DFT results

HSE06 hybrid DFT predicts that a V_Ge center in the near-interface region of SiO2-on-Si0.5Ge0.5(001) with Si0.5Ge0.5 strained in plane to Si (6.2 Å into the Si0.5Ge0.5 from interface 2, at a site bonded to 2 Ge + 2 Si) (remark: one site in one model; shallow levels aren't counted) has an equilibrium trap charge state with the Fermi level at Ev of Si0.5Ge0.5 of 0.00 e and a favored charge state under n-type-limit conditions, EF = EC of Si0.5Ge0.5 of -2 e.